When the (010) surface of Hg2Zn3S4Se (Cm) (5.9 Å film) is calculated with HSE06 hybrid DFT, the calculated electronic band gap is 2.52 eV.